## MgSnP₂ (space group I4̄2d, #122)
r2SCAN+rVV10 results
G-modulus: 29 GPa
modulus of elasticity in tension: 75 GPa

## Ba₂Bi₂O₂Te₃ (space group C2/m, #12)
HSE06 results
theoretical Eg^dir: 1.75 eV